Computed values

Q: What does rev-vdW-DF2 give for β-tin Si [I41/amd]?
A: The DOS within ~0.4 eV of EF is 0.360 states/eV per atom and the energy difference ΔE with respect to the Pm-3m phase is -48.26 meV atom⁻¹.

Q: What does HSE06 hybrid DFT give for SrCaRu2O6 [P4/mmm] (on the lattice of SrCaSn2O6)?
A: The theoretical E_gap is 0.0 eV.